DFT results

WC run on PdAu (space group R-3m) finished: density of states within about 0.2 eV of the Fermi level = 0.728 states/eV per atom, mean Fermi velocity = 4.725 10⁵ m/s
r²SCAN run on Pb2Hf7O16 (space group R-3), shear strain of +5.4% between the [1-100] and [0001] directions finished: energy relative to the unstrained cell = 11.29 meV/atom, shear stress = 5.314 GPa
vdW-DF-cx run on GeSi2C2Sn (space group I-4m2) finished: density of states within about 0.2 eV of the Fermi level = 0.173 states/eV per atom
LDA run on Na2Ta2Se3S (space group P3m1), +2% biaxial strain in the (0001) plane finished: volume = 19.1 Å³ per atom